Computed values

* cubic V<sub>4</sub>Zn<sub>3</sub>NdO<sub>12</sub> (Im-3), neutral O vacancy (Vac<sub>O</sub>): r2SCAN (remark: 4f moments left out) change of the net moment by a vacancy 2 μB
* rhombohedral SrZrB<sub>2</sub>O<sub>6</sub> (R-3), neutral B vacancy (V<sub>B</sub>): r2SCAN change of the net moment by a vacancy 1 μB